zinc-blende GeC (+3% biaxial strain in the (001) plane) was studied in DFT (PBEsol), where its hole mass (harmonic mean over directions) equals 0.328 m_e, its energy relative to the unstrained cell equals 22.45 meV/atom and its mean in-plane stress, positive in tension equals 9.761 GPa.
orthorhombic Cu4Mn4PAs3 (Amm2, No. 38) (+1% biaxial strain in the (001) plane) was studied in DFT (PBEsol) (remark: not the ground state; doubtful), where its mean in-plane stress, positive in tension equals 1.192 GPa.
Within PET-OMat-S (machine-learned potential), monoclinic RhNiAl2 (C2/m, No. 12) (remark: without LO-TO splitting) is found to have a highest zone-center phonon of 359 cm⁻¹.
Within DFT (PBE), trigonal Ti2CrN3 (P-3m1, No. 164) (+1.5% uniaxial strain along [0001]) is found to have a magnetic moment of 0.38 μB per atom.